{"formula": "gamma-CuTi-type ZrAg", "xc": "BEEF-vdW, with its ensemble's spread", "formation energy [eV per atom]": -0.10}
{"formula": "Ta₄AlC₃", "sg": "P6₃/mmc, hexagonal", "xc": "DFT-r2SCAN", "formation energy [eV per atom]": -0.65}
{"formula": "TiOBr", "sg": "Pmmn", "xc": "r²SCAN+U+rVV10", "formation energy [eV per atom]": -2.44}
{"formula": "C14 ScFe2", "sg": "P63/mmc", "xc": "BLYP", "formation energy [eV per atom]": -0.30}